DFT results

At the r2SCAN meta-GGA level, the AgBiFe₂O₈ (111) surface [P1, no. 1] (top layer O, then O and FeO, from the bulk band edges) shows an IP of 5.99 eV.
According to r2SCAN with HSE06 band edges, Zn2Ge2AsP3 [C2] has a p-type doping limit above the VBM of -0.20 eV and an n-type doping limit (E_CBM − E_F) of 0.49 eV.
According to HSE06 hybrid DFT, the CuLaBaO₃ (100) surface [Cmcm, no. 63] (top layer CuLaBaO3, then CuLaBaO3, from the bulk band edges) has an electron affinity χ of 0.56 eV.
At the r2SCAN with HSE06 band edges level, As on the S site in β-cuprous thiocyanate [P6₃mc, no. 186] (remark: further charges may be stable) shows a no. of unpaired electrons for defect charge 0 of 1 and a no. of unpaired electrons for defect charge -1 of 0.00.
At the r2SCAN meta-GGA level, the (010) surface of Ba2V2O7 [P-1] (ending in O over VO) shows an E_surf of 0.40 J/m^2.
According to r2SCAN+rVV10 with HSE06 band edges, Te on Cd's site in HgCdTe2 [P-4m2] (remark: further charges may be stable) has a zero-phonon line for electron capture in charge state +1 of 0.42 eV, a Franck–Condon relaxation energy on electron trapping by the +1 charge state of 0.39 eV, a ⟨ħω⟩ (e⁻ capture, initial q = +1) of 12 meV, a lower bound on the electron–phonon coupling strength (Huang–Rhys S) for electron capture at defect charge +1 of 32.3 and a classical electron capture barrier ΔE_b (initial charge +1) of 0.00 eV.
At the r2SCAN with HSE06 band edges level, Mn on the Pt site in pyrochlore bismuth platinate (remark: further charges may be stable) shows a no. of unpaired electrons for defect charge 0 of 3, a no. of unpaired electrons for defect charge -1 of 4 and a no. of unpaired electrons for defect charge -2 of 5.
At the r2SCAN meta-GGA level, the CoYGe₂ (001) surface [Cmcm, no. 63] (top layer CoYGe2, then CoYGe2) shows an E_surf of 1.22 J/m^2.